Formula  Symmetry  System  Method  Remark  Result
Ca2PtH4  I4/mmm  -  BEEF-vdW  -  hole effective mass m_h* harmonically averaged over directions 0.407 m₀; isotropic shear modulus μ (Hill approximation) 29.49 GPa; Hill-averaged Young's modulus 73.13 GPa; second-order elastic constant C11 93.86 GPa; second-order elastic constant C12 17.96 GPa
calcium silicofluoride (CaSiF6)  Fm-3m, No. 225  -  r2SCAN+rVV10+SOC  doubtful  hole effective mass m_h* harmonically averaged over directions 4.773 m₀
LaSc2LuO6 (lanthanum scandium lutetium oxide)  P3m1, No. 156  -  GGA-PBEsol  -  hole effective mass m_h* harmonically averaged over directions 1.288 m₀
ordered BeZnTe0.5Se1.5  C2, No. 5  -  r²SCAN  -  hole effective mass m_h* harmonically averaged over directions 0.327 m₀; highest Γ-point phonon frequency of the simulation cell 496.2 cm-1; ΔE_mix vs. I-42d BeZnTe2 and I-42d BeZnSe2 20.06 meV per atom
Cs2CaMgP2 (cesium calcium magnesium phosphide)  P-4m2, No. 115  -  r²SCAN  doubtful  hole effective mass m_h* harmonically averaged over directions 1.857 m₀
CdAc2O4 (cadmium actinium oxide)  I4/mmm, No. 139  -  r²SCAN  -  hole effective mass m_h* harmonically averaged over directions 0.592 m₀
MgCu2SiO3Se  Cm, No. 8  -  r²SCAN  doubtful  hole effective mass m_h* harmonically averaged over directions 1.264 m₀
ordered CdPbSe0.5Te1.5  R3m, No. 160  -  LDA  -  hole effective mass m_h* harmonically averaged over directions 0.538 m₀
Rb2Sc2F4Br3Cl  I4mm  -  r²SCAN  -  hole effective mass m_h* harmonically averaged over directions 1.571 m₀; highest Γ-point phonon frequency of the simulation cell 559.6 cm-1; ΔE_mix vs. P4/mmm RbScF2Cl2 and P4/mmm RbScF2Br2 2.161 meV per atom
TiMnCoGe  F-43m  -  r²SCAN  -  hole effective mass m_h* harmonically averaged over directions 0.414 m₀
TaNb2N5 (tantalum niobium nitride)  Cmc21, No. 36  -  GGA-PBEsol  -  hole effective mass m_h* harmonically averaged over directions 0.536 m₀; isotropic shear modulus μ (Hill approximation) 93.75 GPa; Hill-averaged Young's modulus 249.0 GPa; highest Γ-point phonon frequency of the simulation cell 846.3 cm-1; ΔE_mix vs. Cmcm Ta3N5 and Cmcm Nb3N5 1.909 meV per atom; Poisson's ratio from the Hill-averaged bulk and shear moduli 0.328
In2MnZnF6 (indium manganese zinc fluoride)  Fm-3m, No. 225  -  LDA+U  -  hole effective mass m_h* harmonically averaged over directions 1.613 m₀; maximum site-projected spin moment 4.540 μ_B; isotropic shear modulus μ (Hill approximation) 24.67 GPa; Hill-averaged Young's modulus 67.80 GPa; second-order elastic constant C11 143.2 GPa; second-order elastic constant C12 63.01 GPa
half-Heusler ZrRuTe  -  -  GGA-PBEsol  -  hole effective mass m_h* harmonically averaged over directions 0.727 m₀; isotropic shear modulus μ (Hill approximation) 67.19 GPa; Hill-averaged Young's modulus 176.3 GPa; second-order elastic constant C11 251.2 GPa; second-order elastic constant C12 109.3 GPa
LuYTa2O8 (lutetium yttrium tantalum oxide)  P2, No. 3  -  r²SCAN  -  hole effective mass m_h* harmonically averaged over directions 2.008 m₀
AgCdAlTe3 (silver cadmium aluminum telluride)  Cm, No. 8  -  PBEsol+SOC  -  hole effective mass m_h* harmonically averaged over directions 0.113 m₀
MgB2SiN4  I-42m  -  GGA-PBEsol  doubtful  hole effective mass m_h* harmonically averaged over directions 1.787 m₀
CaZnOSe  P63mc, No. 186  -  SCAN  -  hole effective mass m_h* harmonically averaged over directions 0.401 m₀
magnesium metaniobate (MgNb2O6)  C2/m, No. 12  -  r²SCAN  -  hole effective mass m_h* harmonically averaged over directions 2.385 m₀
ordered SnZnSe1.5Te0.5  C2, No. 5  -  vdW-DF  doubtful: it relaxed to a cell whose proportions differ from the given one's by over 8%  hole effective mass m_h* harmonically averaged over directions 0.497 m₀
ordered ZnTe0.5Se0.5  Cm, No. 8  -  GGA-PBEsol  -  hole effective mass m_h* harmonically averaged over directions 0.310 m₀; isotropic shear modulus μ (Hill approximation) 8.78 GPa; Hill-averaged Young's modulus 24.41 GPa; highest Γ-point phonon frequency of the simulation cell 236.7 cm-1; ΔE_mix vs. I4/m ZnSe and I4/m ZnTe 19.65 meV per atom; Poisson's ratio from the Hill-averaged bulk and shear moduli 0.391
ordered Mg0.5Zn0.5MoN2  P-3m1, No. 164  -  r²SCAN  -  hole effective mass m_h* harmonically averaged over directions 0.653 m₀
CaInAlCl6 (calcium indium aluminum chloride)  P312, No. 149  -  HISS  doubtful  hole effective mass m_h* harmonically averaged over directions 0.767 m₀
Ca2C3 (calcium carbide)  Pnnm, No. 58  -  PBEsol+D3(BJ)  -  hole effective mass m_h* harmonically averaged over directions 1.421 m₀
Rb5KSOTe  P4mm, No. 99  -  GGA-PBEsol  doubtful  hole effective mass m_h* harmonically averaged over directions 2.266 m₀
Bi3AsO4F4  P1, No. 1  -  r2SCAN+D3(BJ)  doubtful  hole effective mass m_h* harmonically averaged over directions 0.926 m₀
PbMg3Zn2Se6  Cm  -  WC  -  hole effective mass m_h* harmonically averaged over directions 1.250 m₀
GaB2N2P  I-4m2  -  TASK  -  hole effective mass m_h* harmonically averaged over directions 0.323 m₀
KAlSe2O8  C2/m  -  rMS-RPBEl  doubtful  hole effective mass m_h* harmonically averaged over directions 2.641 m₀
ordered CdBeS0.5Se1.5  Amm2, No. 38  -  r²SCAN  -  hole effective mass m_h* harmonically averaged over directions 0.367 m₀
MgV2O2F8  C2/m, No. 12  -  SCAN+rVV10  doubtful  hole effective mass m_h* harmonically averaged over directions 6.974 m₀
Li2SiN2  I4/mmm, No. 139  using the Li2CN2 cell parameters  r²SCAN  -  hole effective mass m_h* harmonically averaged over directions 1.367 m₀
NaAg3HfS4 (sodium silver hafnium sulfide)  P-43m, No. 215  -  LDA  -  hole effective mass m_h* harmonically averaged over directions 0.667 m₀